WC gives InAuMg$_{2}$Se$_{4}$ (Cm) a N(E) within ~0.2 eV of E$_{F}$ of 0.068 states/eV per atom. PBEsol predicts that SnNi (Pmmn) has a N(E) within ~0.2 eV of E$_{F}$ of 0.414 states/eV per atom and an average band velocity magnitude at E$_{F}$ of 5.511 10⁵ m/s. HSE06 predicts that Al$_{4}$Fe$_{5}$Si (P4/mmm) (-1.5% biaxial strain in the (110) plane) (remark: doubtful: it relaxed to a cell whose proportions differ from the given one's by over 8%) has a N(E) within ~0.2 eV of E$_{F}$ of 0.254 states/eV per atom, a spin polarisation near the Fermi level of 14.63 %, a maximum local spin moment of 2.760 Bohr magnetons, an elastic strain energy of 43.84 meV/atom and an average in-plane stress (σ$_{xx}$ + σ$_{yy}$)/2 (tensile > 0) of -4.428 GPa. HSE06 predicts that ZnAuHf$_{4}$N$_{2}$ (P-6m2) (remark: doubtful: the k-mesh, or the interpolation on it, may be too coarse) has a N(E) within ~0.2 eV of E$_{F}$ of 0.330 states/eV per atom. HSE06 predicts that AuRu$_{2}$Y$_{3}$ (P4/mmm) has a N(E) within ~0.2 eV of E$_{F}$ of 0.348 states/eV per atom. HSE06 gives H-phase AlTi$_{2}$N (+2% uniaxial strain along [1-100], other dimensions held) a N(E) within ~0.2 eV of E$_{F}$ of 0.360 states/eV per atom, an elastic strain energy of 5.537 meV/atom and a σ$_{uniaxial}$ (tensile > 0) of 6.726 GPa. r²SCAN predicts that Ga$_{4}$Ta$_{2}$Zr (I4/mmm) has a N(E) within ~0.2 eV of E$_{F}$ of 0.223 states/eV per atom. HISS predicts that Pd (Fm-3m) (-1.5% biaxial strain in the (111) plane) has a N(E) within ~0.2 eV of E$_{F}$ of 1.328 states/eV per atom and an average band velocity magnitude at E$_{F}$ of 4.122 10⁵ m/s. HSE06 predicts that AlCuW (Imma) has a N(E) within ~0.2 eV of E$_{F}$ of 0.225 states/eV per atom. PBEsol predicts that SnZrTiC (P6$_{3}$mc) (on the lattice of ScZrSnC) has a N(E) within ~0.2 eV of E$_{F}$ of 0.488 states/eV per atom. PBEsol+SOC predicts that Mg2TiNbO6 (R3) has a N(E) within ~0.2 eV of E$_{F}$ of 0.426 states/eV per atom, a maximum local spin moment of 0.478 Bohr magnetons and a largest single-atom μ$_{orb}$ (magnitude) of 0.030 Bohr magnetons. PBEsol predicts that Co$_{8}$N (Fm-3m) has a N(E) within ~0.2 eV of E$_{F}$ of 1.116 states/eV per atom, a spin polarisation near the Fermi level of -54.15 %, a Voigt–Reuss–Hill shear modulus of 114.4 GPa, a Young's modulus (Voigt–Reuss–Hill average) of 297.5 GPa, a C$_{11}$ of 369.4 GPa and a C$_{12}$ of 189.0 GPa.